First-principles data

V(110)/Ir(111) bcc/fcc interface, lowest layer listed first, 15 and 14 surface cells matched, strain within 1.8%, close-packed rows parallel by r²SCAN (remark: this method missed its lab check; an idealized interface) -> W_adh, Ir on V 6.27 J/m2